First-principles data

| Formula | Space group | Theory | Result |
|---|---|---|---|
| MoCrAl<sub>2</sub>B<sub>2</sub> | Amm2 | r2SCAN | enthalpy of formation -0.38 eV/atom |
| AlSiCN | P3m1 | an optimally tuned hybrid (PBE-based) | offset of the lowest direct gap above the band gap, calculated with the optimally tuned hybrid 0.97 eV; optimally tuned α<sub>SR</sub> 26.2 %; mean-square spread of the Wannier orbital chosen for optimal tuning 1.81 Å² |